Computed values

- Cd$_3$MnTe$_4$ (cadmium manganese telluride) [Pmm2, no. 25]: r2SCAN, with PBEsol+U's ε∞ highest optical phonon frequency for q → 0 including the nonanalytic term 191 1/cm, static birefringence Δn(0) 0.0288
- Ca1 Fe1 La1 O6 Sn1 [Pc, no. 7]: r2SCAN+U, with HSE06's ε∞ highest optical phonon frequency for q → 0 including the nonanalytic term 693 1/cm
- Ca2NiWO6 [P21/c]: r2SCAN+U, with HSE06's ε∞ highest optical phonon frequency for q → 0 including the nonanalytic term 829 1/cm, largest principal refractive index 2.10
- Li4Fe2Si3O10 [C2/c]: r2SCAN+U, with HSE06's ε∞ highest optical phonon frequency for q → 0 including the nonanalytic term 1090 1/cm
- Mn$_2$V$_3$O$_8$ (manganese vanadium oxide) [C2/m, no. 12]: r2SCAN+U, with HSE06's ε∞ highest optical phonon frequency for q → 0 including the nonanalytic term 817 1/cm, largest principal refractive index 2.48
- TbCrO4 [I41/amd]: r2SCAN+U, with HSE06's ε∞ highest optical phonon frequency for q → 0 including the nonanalytic term 947 1/cm, static birefringence Δn(0) 1.19
- Ca1 Fe1 La1 O6 Ta1 [Pc, no. 7]: r2SCAN+U, with HSE06's ε∞ highest optical phonon frequency for q → 0 including the nonanalytic term 765 1/cm
- B2 Cr1 O6 Sc1 [R-3, no. 148]: r2SCAN, with HSE06's ε∞ highest optical phonon frequency for q → 0 including the nonanalytic term 1394 1/cm, static birefringence Δn(0) 0.126
- NaFe$_2$Mo$_3$O$_{12}$ (sodium iron molybdenum oxide) [P-1, no. 2]: r2SCAN+U, with HSE06's ε∞ highest optical phonon frequency for q → 0 including the nonanalytic term 997 1/cm, largest principal refractive index 1.99
- Gd2 In1 O7 Sb1 [Imma, no. 74]: r2SCAN, with HSE06's ε∞ highest optical phonon frequency for q → 0 including the nonanalytic term 783 1/cm, wavenumber span over which the real part of the dielectric function ε$_1$ is negative, within 770 to 1250 cm⁻¹ 0 1/cm
- Zn$_2$CoV$_2$O$_8$ (zinc cobalt vanadium oxide) [Cmce, no. 64]: r2SCAN+U, with HSE06's ε∞ highest optical phonon frequency for q → 0 including the nonanalytic term 934 1/cm, static birefringence Δn(0) 0.215
- Zn$_3$MnFe$_8$O$_{16}$ (zinc manganese iron oxide) [P-4m2, no. 115]: r2SCAN+U, with HSE06's ε∞ highest optical phonon frequency for q → 0 including the nonanalytic term 657 1/cm
- gamma-copper molybdate [P-1, no. 2]: r2SCAN+U, with HSE06's ε∞ highest optical phonon frequency for q → 0 including the nonanalytic term 1021 1/cm, static birefringence Δn(0) 0.737
- LaMo$_2$O$_6$ (lanthanum molybdenum oxide) [P2$_1$, no. 4]: r2SCAN+U, with HSE06's ε∞ highest optical phonon frequency for q → 0 including the nonanalytic term 756 1/cm, static birefringence Δn(0) 1.54
- Mg3VO4 [Pm-3m]: r2SCAN+U, with HSE06's ε∞ highest optical phonon frequency for q → 0 including the nonanalytic term 706 1/cm, largest principal refractive index 1.87
- iron(III) metaphosphate (FeP$_3$O$_9$) [Cc, no. 9]: r2SCAN+U, with HSE06's ε∞ highest optical phonon frequency for q → 0 including the nonanalytic term 1329 1/cm, 1/ε$_∞$ − 1/ε_0 0.211